DFT results

## Zr(NMe2)4 adsorbed on a free monolayer of WSe2, coverage 0.66 per nm², intact
rev-vdW-DF2//r2SCAN+rVV10 results
remark: not checked against measurements
adsorption energy, negative when adsorption is favourable: -0.66 eV

## an O vacancy with added 2 H near the interface of amorphous HfO2 on amorphous Al2O3, 0.1 Å into the amorphous Al2O3 from interface 1
HSE06 results
remark: one site in one model; a metastable level; this method missed its lab check
ε(+1/0) − E<sub>VBM</sub>, a-HfO<sub>2</sub>: 2.36 eV

## clean NiSi(010) slab (Miller indices referred to the Pnma cell with b shortest), N atom (bonded to 2 C and Hf, and to Si of the surface; one of 2 alike) of intact adsorbed Hf(NEtMe)4, areal coverage of 0.44 per square nanometer
PBEsol ΔSCF on r2SCAN+rVV10 geometries results
remark: not checked against measurements; the thin slab distorts; the surface is metastable, as it has a lower form
core-level N 1s binding-energy shift (relative to N bonded to 2 C and Hf in gaseous Hf(NEtMe)4, after adding the adsorbate-free surface's work function): 1.32 eV

## Be on Ta's site in amorphous TaC, mean over sites
r2SCAN results
remark: not checked against measurements; a learned potential made the glass
substitution energy relative to bulk Be and bulk Ta: 2.23 eV